* Ga5P4Sb (Cm): PET-OMAD-S (machine-learned potential) transverse elastic wave velocity in the polycrystal 2.930 km/s, ΘD (elastic) 348.9 K
* PdSnSb2 (Cmmm): DFT (PBEsol) transverse elastic wave velocity in the polycrystal 1.557 km/s, ΘD (elastic) 181.1 K